DFT results

wurtzite GaN, iridium at an interstitial site, charge +2, spin 1/2, about Cs symmetry, nucleus: Ir with 3 N at 1.74 to 2.18 Å and 4 Ga at 2.33 to 2.73 Å, part of the defect and with the most spin by HSE (remark: transition-metal guests' couplings missed their lab check; this charge is never the stable one; much of the isotropic part may be the PAW potential's error; the PAW potential made test molecules' isotropic parts too large; the orbital term is left out, and may be large; the isotropic part lacks core polarization; in a test radical the isotropic part was over 25% off the all-electron value) -> smallest-magnitude principal component of the Ir-193 HFC tensor 14.4 MHz, intermediate-magnitude principal value of the ¹⁹³Ir hyperfine tensor -15.7 MHz, iridium-193 hyperfine tensor eigenvalue with the largest absolute value -55.5 MHz